Computed values

CoNiPd (C2/m) was studied in PBEsol+DMFT, where its highest long-lived on-site d-electron moment in the paramagnetic (PM) phase equals 1.524 μB, its instantaneous d-shell moment (maximum over sites) equals 1.857 μB and its quasiparticle mass renormalization equals 3.552. Co3Fe2Ni4 (C2/m) was studied in MEAM (force field) (remark: doubtful: it relaxed to a cell whose proportions differ from the given one's by over 8%), where its bulk modulus equals 200 GPa. an ordered Zr0.5Ti0.5Mn2(10-10) slab (P-3m1) (12.4 Å film) was studied in HSE06 (remark: doubtful: it includes the strain energy of another functional's geometry), where its surface energy per unit area equals 2.43 J/m². HfGeO4 (I41/a) was studied in r²SCAN, where its a-axis lattice constant equals 4.854 angstrom and its lattice constant c equals 10.52 angstrom. Measurements on HfGeO4 (I41/a) find a = 4.862 Å (scheelite, X-ray diffraction). A neutral francium vacancy (V_{Fr}) in ClFr2H (R-3m) (28-atom cell) was studied in r²SCAN, where its net spin magnetisation per cell equals 1 μB and its maximum local spin moment equals 0.210 μB. Lead substituting for silicon (Pb_{Si}) (site 2 of 2) in O2Si (P-1) (1 in 12) was studied in r2SCAN0, where its calculated largest spacing between adjacent energy levels near the Fermi level equals 5.676 eV and its calculated gap between the highest occupied and lowest unoccupied levels equals 5.676 eV. Measurements on undoped O2Si (amorphous, fused silica) find a band gap of 9.0 eV (298 K). Zinc substituting for indium (Zn_{In}) (next to 1 In and 3 Te) in ordered InTe0.5Se0.5 (P-6m2) (1 in 16) was studied in N12 (remark: doubtful: it includes the strain energy of another functional's geometry), where its ΔE_sub equals 0.49 eV. Within LDA, selenium substituting for iodine (Se_{I}) (5-fold site) in I4Li2Mg (Cmmm) (1 in 16) is found to have a calculated largest spacing between adjacent energy levels near the Fermi level of 2.933 eV and a calculated gap between the highest occupied and lowest unoccupied levels of 0.106 eV. Within HISS, an AsBaCu(110) slab (I4_1md) (9.4 Å film) is found to have an electron affinity χ of 2.53 eV. Within PBEsol, O8Rb2Se2Sr (R-3m) is found to have a me* of 0.51 m_0. Within HSE06, Cl substituting for S in a sheet of SrS2O6 (12.5% Cl) (remark: doubtful) is found to have an E_vac − E_VBM of 6.96 eV. A neutral Zr interstitial in Zr2Sn3Se10 (C2/m) (30-atom cell, from the pure elements) was studied in r2SCAN+D3(BJ), where its ΔEf equals -2.67 eV. Within MACE-MPA-0 (machine-learned potential), yttrium substituting for calcium (Y_{Ca}) (15-fold site) in Ca3Cu8Ga3 (P-1) (1 in 6) is found to have a ΔE_sub of -0.58 eV. Within HSE06, a CoRh2Sb(100) slab (I4/mmm) (3.9 Å film) is found to have a total magnetic moment per atom of 0.96 μ_B/atom. BaCaF4O3W (Cc) was studied in LDA (remark: doubtful), where its hole effective mass mh* harmonically averaged over directions equals 5.629 m_0. A neutral magnesium vacancy (V_{Mg}) in BiCLa2Mg (P4/mmm) (40-atom cell, from the pure elements) was studied in SCAN+rVV10 (remark: doubtful: it includes the strain energy of another functional's geometry), where its ΔEf equals 0.72 eV. The (001) surface of NbPt2Pd6 (C2/m) (17.7 Å film) was studied in PET-OMAD-S (machine-learned potential), where its surface energy per unit area equals 1.70 J/m². Within WC, SrAgAl3Ga3 (P4mm) is found to have an electronic density of states near the Fermi level (within about 0.4 eV) of 0.272 states/eV per atom. As substituting for S (site 3 of 3) in Sn4S3Se3Te2 (Pm) (1 in 6) was studied in SevenNet-l3i5 (machine-learned potential) (remark: doubtful: it includes the strain energy of another functional's geometry), where its ΔE_sub equals 0.95 eV. Zinc substituting for molybdenum (Zn_{Mo}) in WC-type MoN (P-6m2) (3.7% Zn) was studied in r2SCAN+D3(BJ), where its electronic density of states near the Fermi level (within about 0.4 eV) equals 0.514 states/eV per atom. Within LDA, a sheet of Sb6Se4Te5 (C2/m) (1 layer) is found to have an electron affinity χ of 4.66 eV. Within rMS-RPBEl, a FeIrTi2(110) slab (Fm-3m) (4.3 Å film) (remark: doubtful) is found to have a total magnetic moment per atom of 0.10 μ_B/atom. Within PBEsol, neutral magnesium on the copper site (Mg_{Cu}) in AuCuMg4 (I422) (48-atom cell) is found to have an electronic density of states near the Fermi level (within about 0.4 eV) of 0.352 states/eV per atom. Within PBEsol, manganese substituting for chromium (Mn_{Cr}) in CrMo3 (Pm-3n) (1 in 8) is found to have an electronic density of states near the Fermi level (within about 0.4 eV) of 0.797 states/eV per atom, a net spin magnetisation per cell of 0.729 μB and a maximum local spin moment of 1.128 μB. an Au4LaMg2Zn(10-10) slab (R-3m) (5.2 Å film) was studied in HSE06, where its electronic density of states near the Fermi level (within about 0.2 eV) equals 0.402 states/eV per atom. a Mn2NbZr(110) slab (P4/mmm) (6.5 Å film) was studied in LDA, where its total magnetic moment per atom equals 0.57 μ_B/atom. A neutral strontium vacancy (V_{Sr}) in Au6Ga2Sr (C2/m) (36-atom cell, from the pure elements) was studied in r²SCAN, where its ΔEf equals 3.71 eV. A slab cut parallel to the (110) plane of CoGaGe (about 10 Å thick (on the ordered crystal's own axes)) was studied in HSEsol, where its electronic density of states near the Fermi level (within about 0.2 eV) equals 0.424 states/eV per atom. Within SevenNet-l3i5 (machine-learned potential), AuBa2BrO2 (R-3m) (remark: without LO-TO splitting) is found to have a top zone-centre optical mode of 529 1/cm. Arsenic substituting for aluminum (As_{Al}) in B8 AlP (1 in 18) was studied in r²SCAN, where its electronic density of states near the Fermi level (within about 0.4 eV) equals 0.139 states/eV per atom. Within PBEsol+DMFT, V2W3N5 (Cm) is found to have a highest long-lived on-site d-electron moment in the paramagnetic (PM) phase of 0.220 μB and an instantaneous d-shell moment (maximum over sites) of 1.722 μB. Within optB88-vdW, platinum substituting for iridium (Pt_{Ir}) in Ga4IrRu2Sr (R-3m) (1 in 4) is found to have an electronic density of states near the Fermi level (within about 0.4 eV) of 0.525 states/eV per atom.